Calculated properties

Task: estimate the r²SCAN result for tetragonal Ti4P5 (space group I4/m, No. 87).
Answer: cell volume per atom 16.7 Å3/atom

Q: What does HSE06 give for Mg2CdY3Au2Ag (space group Amm2)?
A: The density of states N(E) averaged over approximately E_F ± 0.4 eV is 0.608 states/eV per atom and the mixing energy relative to Mg3Y3Au2Ag and Cd3Y3Au2Ag in the P-62m structure is -9.429 meV/atom.

Q: What does HSE06 give for trigonal Ba2Zn2O2SeTe (space group P3m1, No. 156)?
A: The calculated largest energy gap near the Fermi level is 1.939 eV and the calculated energy separation between the highest filled and lowest empty states is 1.939 eV.

Q: What does r²SCAN give for TaSn4S6Se4 (space group P3m1)?
A: The density of states N(E) averaged over approximately E_F ± 0.4 eV is 0.169 states/eV per atom.

Q: What does GGA-PBEsol give for the (10-11) surface of rhombohedral Al (space group R-3m, No. 166) (film thickness 12.2 Å)?
A: The work function Φ is 4.07 eV.
When Al (Fm-3m) is measured, the work function is 4.1 eV (metal in Al-SiO2-Si contact).

Task: estimate the GGA-PBEsol result for hexagonal YCu3Ga2 (space group P63/mmc, No. 194).
Answer: density of states N(E) averaged over approximately E_F ± 0.4 eV 0.437 states/eV per atom

Q: What does HSE06 give for the (110) surface of CsCl-type RhZn (film thickness 10.5 Å) (remark: doubtful: the k-mesh, or the interpolation on it, may be too coarse)?
A: The density of states N(E) averaged over approximately E_F ± 0.2 eV is 0.380 states/eV per atom.

Task: estimate the HSE06 result for the (100) surface of tetragonal K2NaSbO4 (space group I-4, No. 82) (film thickness 15.3 Å).
Answer: E_vac − E_CBM 3.00 eV

Q: What does HISS give for the (11-20) surface of rhombohedral NaScS2 (space group R-3m, No. 166) (film thickness 3.7 Å)?
A: The calculated band gap is 4.39 eV.

Q: What does r²SCAN give for Pb incorporated on the In sublattice in tetragonal Zr3ZnIn2 (space group P4/mmm, No. 123) (1 out of 18)?
A: The substitutional energy is 0.45 eV.

Task: estimate the r²SCAN result for the (001) surface of pyrite-type FeTe2 (film thickness 12.4 Å).
Answer: surface energy per unit area 0.75 J/m^2

Task: estimate the MS1 result for neutral Ge on the Sn site in orthorhombic SnSi3CGe3 (space group Pmm2, No. 25) (cell size N_atoms = 32).
Answer: density of states N(E) averaged over approximately E_F ± 0.4 eV 0.102 states/eV per atom

Q: What does PBEsol+D3(BJ) give for CsH2I (space group Pmmn)?
A: The cell volume per atom is 27.5 Å3/atom.

Q: What does GGA-PBEsol give for the (11-20) surface of rhombohedral Mg3Hf2 (space group R-3m, No. 166) (film thickness 6.3 Å)?
A: The work function Φ is 3.38 eV.

Q: What does GGA-PBEsol give for orthorhombic MnFeGe (space group Pmmn, No. 59) (remark: without LO-TO splitting)?
A: The highest phonon wavenumber at q = 0 (without LO–TO splitting) is 309 cm⁻¹.

Q: What does LDA give for Se substituting for S (site 1 of 2) in Cs2Ni3S4 (space group P63/mmc) (1 in 16) (remark: doubtful: it includes the strain energy of another functional's geometry)?
A: The substitutional energy is 0.87 eV.